Computed values

| Formula | Symmetry | Case | Theory | Remark | Result |
|---|---|---|---|---|---|
| polar Pca2₁ phase of ZrO<sub>2</sub> with 3.12 cat.% Zn and compensating vacancies on 1.56% of O sites | - | (001) film at 0% biaxial strain, one quasi-random Zr31ZnO63 cell, uniform polarization reversal through the tetragonal structure | HSE06 on r2SCAN+rVV10 geometries | - | computed band gap (at the transition state) 5.4 eV |
| 4H-SiC | - | Vac<sub>Si</sub>–S<sub>C</sub> center, on the hexagonal site of Si and the quasi-cubic site of C, net spin 1 μB at charge +1 and 2 μB at charge 0 | HISS | the spin is unsure; may be a broken-symmetry spin state | mass-weighted displacement ΔQ between the charge states (+1/0) 0.93 amu^½ Å; largest displacement of an atom between the charge states (+1/0) 0.12 Å |
| non-crystalline In-Ga oxide of metal composition In:Ga = 1:1 | - | O atom (neighbours Ga at 1.90 Å (which has 4 O), Ga at 1.94 Å (4 O), Ga at 2.03 Å (6 O), In at 2.38 Å (6 O); 3.9 Å from the defect) at an O vacancy (charge +2; the missing O was bonded to 3 Ga; nearest metals Ga at 2.2 Å, Ga at 2.2 Å, Ga at 2.8 Å, Ga at 2.9 Å and Ga at 3.5 Å) | LAK with a full core hole on r2SCAN geometries | such values missed their lab check; a learned potential made the glass | shift of the onset of the O K-edge absorption (relative to the same atom without the defect) 0.33 eV; shift of the centroid of the O K-edge absorption (relative to the same atom without the defect) -0.26 eV |
| HfZrO<sub>4</sub> | No. 7 | Y<sub>Zr</sub>, polar orthorhombic phase, Hf and Zr in alternate (001) planes, charge 0, spin 1/2, about C1 symmetry, nucleus: Hf with 7 O at 2.09 to 2.24 Å, 2.11 Å from the atom with the most spin | DD-PBE0 on HSE06 geometries | a lower, rearranged state exists; the isotropic part lacks core polarization | isotropic ¹⁷⁷Hf hyperfine coupling a -17.9 MHz; axial ¹⁷⁷Hf hyperfine coupling b (A∥ = a + 2b) -0.58 MHz |
| regular aluminum–oxygen bond near the interface of Al<sub>2</sub>SiO<sub>5</sub> on GaN(0001) | - | 1.1 Å into the amorphous Al2SiO5 from interface 2, the N face, (000-1), of GaN against Al2SiO5, total charge 0, reaction: Al-O + H2 → Al-H + H-O | RPBE + transition-state theory with a kT/h prefactor | one path at one site in one model; the bonds that change differ from those named; the products have a lower arrangement; not checked against measurements | log10 of the zero-point-corrected reverse rate per second (at 125 °C) 4.2; log10 of the zero-point-corrected reverse rate per second (at 400 °C) 8.0 |
| adsorbate-free Ti(0001) | - | surface Ti atom (bonded to 9 Ti, and to O of the adsorbate; 0.1 Å above the adsorbate-free surface's top heavy atom; one of 2 alike) beside reacted MeOH (split into CH3O (on Ti) and H (on Ti)), coverage 0.84 per nm² | r2SCAN on r2SCAN+rVV10 geometries | other products may be lower | Bader charge of Ti (ground state) 0.29 e; Bader charge of Ti (with the core hole, counting its charge) -0.43 e |
| Si(110):H (1 H per top Si) after H → F exchange at 0.8 sites/nm² | - | recoil ejection of F from the surface, kick along the outward normal to the F atom, which has 1 F-Si bond to the surface and is outermost, 1.25 nm² cell at 0 K | PBEsol on r2SCAN geometries | the same calculation in r2SCAN missed its lab check on differences between elements' cohesive energies | frozen-atom removal energy (to take neutral F far away with every atom frozen) 6.17 eV |
| GaAs | No. 216 | Mn_Ga at the As-core Lomer edge dislocation, Burgers vector 1/2⟨110⟩, line along ⟨110⟩, glide plane (001), core structure: 5/7 ring, one defect per 16.0 Å of line | r2SCAN meta-GGA | the crystal between the cell's cores is strongly sheared | distance from Mn to its nearest atom (in the bulk, charge -1) 2.49 Å; Löwdin charge of Mn (in the bulk, charge -1) 1.06 e; Hirshfeld moment of Mn (in the bulk, charge -1) 4.35 μB |
| AlAs | - | C<sub>As</sub>, charge -1, Td symmetry, local vibrational mode: the 4th highest of 4, mostly of atoms other than the defect's C, 3-fold degenerate, in a phonon gap | r2SCAN meta-GGA | - | share of the mode's kinetic energy (on a nearby As, the 2nd highest in share of 5 such) 0.03; share of the mode's kinetic energy (on a nearby As, the 3rd highest in share of 5 such) 0.03; share of the mode's kinetic energy (on a nearby As, the 4th highest in share of 5 such) 0.03; share of the mode's kinetic energy (on a nearby As, the 5th highest in share of 5 such) 0.02 |
| hydroxylated monoclinic HfO2(-111), with 2.3 terminal OH and 2.3 bridging OH per nm² | - | F atom (bonded to C, and to Hf of the surface) of intact adsorbed CH3F, coverage 0.76 per nm² | r2SCAN on r2SCAN+rVV10 geometries | - | Bader charge of F (ground state) -0.68 e; Bader charge of F (with the core hole, counting its charge) 0.03 e; adsorbate's gain of Bader electrons with the core hole (which overstates the charge transfer) 0.11 |
| ceria (CeO<sub>2</sub>) | No. 225 | K<sub>i</sub>, with the pure elements as reservoirs | HSE06 hybrid DFT | a lower state may be missing; not checked against measurements | formation energy with Fermi level in mid gap 1.98 eV; most stable charge with Fermi level in mid gap 1 e; formation energy with Fermi level at valence band top (charge +1) 0.17 eV; formation energy with Fermi level at valence band top (charge 0) 3.11 eV |
| dissociation of adsorbed Ir(cyclo[CCHCHCHCH])(CO)<sub>2</sub> into Ir(CO)<sub>2</sub>* and cyclo[CCHCHCHCH]* on Ir(100) | - | - | harmonic transition-state theory on rev-vdW-DF2 | this method missed its lab check on barriers; an adsorbate's ring lies on the surface, and has nearly left its metal | log10 of the forward rate constant in s⁻¹ (200 °C) 5.3; log10 of the forward rate constant in s⁻¹ (300 °C) 6.7; log10 of the forward rate constant in s⁻¹ (400 °C) 7.6 |
| AlN | - | Ni<sub>Al</sub>, charge 0, spin 3/2, about C3v symmetry, nucleus: Al with 4 N at 1.88 to 1.90 Å, 3.11 Å from the atom with the most spin, mean of 6 alike | PBEsol on HSE06 geometries | the isotropic part lacks core polarization | isotropic ²⁷Al hyperfine coupling a 1.69 MHz; axial ²⁷Al hyperfine coupling b (A∥ = a + 2b) 0.65 MHz |
| CH<sub>2</sub>NH on the Al-terminated (110) surface of D0₂₃ ZrAl<sub>3</sub> | - | - | rev-vdW-DF2 | this method missed its lab check | adsorption energy (negative if bound) -1.80 eV; formation energy (against CH4(g), NH3(g) and H2(g)) 0.60 eV |
| non-crystalline Ga-Zn oxide of metal composition Ga:Zn = 1:2 | - | O atom (bonded to 3 Ga at 1.86 to 1.91 Å), defect-free, quenched sample 4 | r2SCAN with semicore states | such values missed their lab check; a learned potential made the glass | quadrupole coupling C_Q of ¹⁷O 6.03 MHz |
| W at the Ir/TiN coincidence phase boundary with (111) planes facing each other and N-terminated TiN | - | one solute atom per 1.02 nm², matched at 16:13 surface cells, rotated by 13.9°, TiN strained by 0.8% and 0.8% | DFT (PBEsol) | the same calculation in r2SCAN missed its lab check; an idealized interface, with no sites tried inside the TiN | Rice-Wang change in the work of separation per solute atom (negative if embrittling) (solute on the Ir fracture surface) 0.14 eV |
| fluorinated bixbyite In2O3(111), with 3.4 F per nm² | - | reaction In* + 3 F* + 2 N2H4(g) → In vacancy + InF3(N2H4)2(g) at a top In atom (originally bonded to 3 O and 3 F), 1.78 nm² cell | ωB97M-V//r2SCAN+rVV10 | not checked against measurements | overall reaction energy per atom removed 3.87 eV |
| non-crystalline In-Zn oxide of metal composition In:Zn = 2:1 | - | O atom (bonded to 2 In and 1 Zn; 3.24 Å from the defect) at an O vacancy holding two H (charge 0; as two H on metals; the missing O was bonded to 2 In and 2 Zn; nearest metals Zn at 2.1 Å, In at 2.3 Å, In at 2.5 Å, In at 3.0 Å and Zn at 3.3 Å) | HSE06 on r2SCAN geometries | such values missed their lab check; a learned potential made the glass; includes a lasting rearrangement of the glass | quadrupole coupling C_Q of ¹⁷O 6.06 MHz |
| α-phase Al<sub>2</sub>O<sub>3</sub>(0001) surface after hydroxylation, with an areal density of bridging OH of 15.3 nm⁻² | - | reaction O-H* + Sb(NMe2)3 → O-Sb(NMe2)2* + HNMe2 (first ligand exchange), 1.37 nm² cell | rev-vdW-DF2//r2SCAN+rVV10 | not checked against measurements; includes a rearrangement after desorption | desorption energy of the gaseous product -0.36 eV |
| the reactant complex of the gas-phase abstraction W((CH3)3CN)2(N(CH3)2)2 + CH3 → W(CH3C(CH2)(CH3)N)((CH3)3CN)(N(CH3)2)2 + CH4 | - | doublet | r2SCAN-D4//ωB97X-D3(BJ) | not checked against measurements | enthalpy at 298 K relative to the separated reactants -8.3 kJ/mol |
| near-interface oxygen vacancy in the Al<sub>2</sub>O<sub>3</sub>/In-terminated InP(001) stack | - | 5.8 Å into the amorphous Al2O3 from interface 2, the lower cation-terminated (001) face of InP against Al2O3, at a site bonded to 3 Al | HSE06 hybrid DFT | one site in one model; this method missed its lab check | transition level above valence band of InP (+1/0) 1.14 eV; transition level below conduction band of InP (+1/0) 0.18 eV; transition level above valence band of amorphous Al2O3 (+1/0) 2.72 eV; transition level below conduction band of amorphous Al2O3 (+1/0) 2.72 eV |
| amorphous Ga-Zn oxide (Ga:Zn = 2:1) | - | O atom (bonded to 2 Ga and 1 Zn; 3.92 Å from the defect) at interstitial H (charge -1; as H on metal; nearest metals Zn at 1.7 Å, Zn at 1.7 Å, Ga at 2.5 Å, Ga at 3.1 Å and Ga at 3.3 Å) | LAK on r2SCAN geometries | such values missed their lab check; a learned potential made the glass; usually not the lowest form at this charge; includes a lasting rearrangement of the glass | quadrupole coupling C_Q of ¹⁷O 5.17 MHz |
| amorphous mixed oxide of indium, gallium and zinc in the atomic proportions 2:1:3 | - | O atom (neighbours Ga at 1.87 Å (which has 4 O), Ga at 1.92 Å (4 O), Zn at 2.00 Å (4 O); 1.8 Å from the defect) at an O vacancy (charge +2; the missing O was bonded to 1 In, 1 Ga and 2 Zn; nearest metals Zn at 2.2 Å, Ga at 2.3 Å, Zn at 2.4 Å, In at 2.6 Å and Zn at 3.4 Å) | r2SCAN meta-GGA | not checked against measurements; a learned potential made the glass; without the cell's charged background, about 0.2 eV higher per unit of positive charge; with the core hole its sign may differ | initial-state O 1s binding-energy shift (relative to its element's mean in the defect-free film) 0.41 eV; initial-state O 1s binding-energy shift (relative to the same atom without the defect) 0.67 eV |
| near-interface C_O plus H in an a-Al<sub>2</sub>O<sub>3</sub>/a-InGa<sub>3</sub>Zn<sub>2</sub>O<sub>8</sub> stack | - | 1.0 Å into the amorphous InGa3Zn2O8 from interface 1 | HSE06 hybrid DFT | one site in one model; includes a wider rearrangement of the stack; not checked against measurements | binding energy (positive if bound) relative to a free H atom (charge 0 before and after) 2.74 eV |
| hexagonal La<sub>2</sub>O<sub>3</sub> | No. 164 | Sr<sub>La</sub>–N<sub>O</sub> center, charge +3, spin 1/2, on the O site with 4 La at a mean 2.39 Å, about C1 symmetry, nucleus: La with 6 O at 2.36 to 2.60 Å and 1 N at 2.68 Å, 2.68 Å from the atom with the most spin, mean of 2 alike | HSE06 hybrid DFT | - | net spin on the atom (in its Voronoi cell) 0.001 electrons; net f spin on the atom (in its PAW sphere) 0.001 electrons |
| reaction Ru(acac)2(CO)2(g) + Al(CH3CH(CH2)CH3)3(g) → RuAl(s) + 9/2 CH3C(CH2)CH3(g) + 6 CO(g) + 5/2 H2(g) | - | acac: acetylacetonate | ωB97M-V with measured sublimation enthalpies and rev-vdW-DF2's formation energy of the solid | this method missed its lab check | reaction enthalpy at 298 K 4.87 eV |
| reactant complex of the gas-phase ligand exchange Nb((CH3)3CN)(N(CH3)2)3 + Al(CH3)2Cl → Nb((CH3)3CN)(N(CH3)2)2Cl + Al(N(CH3)2)(CH3)2 | - | singlet | ωB97X-D3(BJ) | - | entropy at 298 K and 1 bar relative to the separated reactants -212.6 J/(mol K); total Hirshfeld charge on the first reactant's atoms 0.21 e |
| interstitial La in amorphous Ta<sub>4</sub>N | - | relaxed from the largest voids, mean over sites | PBEsol on r2SCAN geometries | the same calculation in r2SCAN missed its lab check; a learned potential made the glass; single hops understate the barrier to diffusion | barrier of the easiest single hop 3.27 eV; solution energy at the easiest hop's saddle (against bulk La) 5.11 eV |
| CH<sub>2</sub>CH<sub>2</sub>OH adsorbed on Ru(0001) precovered with 1.3 cod per nm² | - | 1.59 nm² cell, cod: 1,5-cyclooctadiene | r2SCAN+rVV10//rev-vdW-DF2 | the same calculation in rev-vdW-DF2 missed its lab check on clean surfaces; the clean surface's cell may differ in width | change in adsorption energy from the clean surface (positive if weaker) 0.27 eV |
| C<sub>96</sub>H<sub>54</sub> model of a-C:H at 36 at% H | - | reaction C=C + NH3 → C(NH2)-CH of one molecule with one C=C bond, at one 1.35 Å bond picked as typical, with the attacked C bonded to 3 C, and the double bond's other C to 1 H and 2 C at angles of 120° and 124° to the bond, with the molecule beside it, before it reacts | r2SCAN+rVV10 | the glass is a bond-switching model | distance from the attacked C to the double bond's other C 1.35 Å; distance from the attacked C to the molecule's N 5.59 Å; distance from the molecule's N to the transferred H 1.02 Å; distance from the double bond's other C to the transferred H 4.05 Å |
| Ti(OH)F<sub>3</sub> + H<sub>2</sub>O → Ti(OH)<sub>2</sub>F<sub>2</sub> + HF (gas-phase protonolysis) | - | - | ωB97X-D3(BJ) | - | activation entropy at 298 K and 1 bar (from separated reactants, singlet path) -161.6 J/(mol K); zero-point contribution to the activation enthalpy (from separated reactants, singlet path) 1.9 kJ/mol |
| aqueous cleavage of the Ge-Ge bond of GeH2-Ge on an edge of a ten-atom cage cut from germanium and capped with H, as on a (100) face (a cluster model of germanium) by OH⁻ | - | 3 further explicit waters, etchant at 1 mol/L, direct path with no adduct | B3LYP-D4/C-PCM | this method missed its lab check; ωB97M-V's barriers for Ge and SiGe are far above those from measured etch rates | Gibbs energy rise at 25 °C (between the two points that set ωB97M-V's barrier) 123.6 kJ/mol |